DFT results

| compound | symmetry | case | method | remark | result |
|---|---|---|---|---|---|
| Ba<sub>2</sub>MgAl<sub>3</sub>Ge<sub>4</sub> | P-4m2 | neutral Ge vacancy defect (site 2 of 3), supercell of 30 atoms | HSE06 hybrid DFT | - | DOS within ~0.4 eV of E<sub>F</sub> 0.206 states/eV per atom |
| Sn2Si3Ge | P21 | - | GGA-PBEsol | - | V/N 21.9 Å³/atom |
| Ca<sub>2</sub>MgAu<sub>3</sub>Al<sub>4</sub> | P-4m2 | - | HSE06 hybrid DFT | - | DOS within ~0.4 eV of E<sub>F</sub> 0.419 states/eV per atom |
| LiScZrCoCu2Al3 | Pm | - | HSE06 hybrid DFT | doubtful: the cell and its end members may not have kept one structure | mixing energy relative to Sc<sub>2</sub>ZrCoCu<sub>2</sub>Al<sub>3</sub> and Li<sub>2</sub>ZrCoCu<sub>2</sub>Al<sub>3</sub> in the Amm2 structure 36.06 meV/atom |